DFT results

Q: What does AM05 give for WRh3 in Pm-3m?
A: The elastic stiffness constant C44 is 219.6 GPa, the ν (Hill average) is 0.268, the aggregate compressional wave velocity VP is 6.244 km/s, the S-wave velocity of the polycrystalline material is 3.514 km/s and the elastic-constant Debye temperature TD is 484.1 K.

Task: estimate the PET-MAD-S 1.6 (machine-learned potential) result for CdSn in Pm-3m (remark: without LO-TO splitting).
Answer: top zone-centre optical mode 93 cm^-1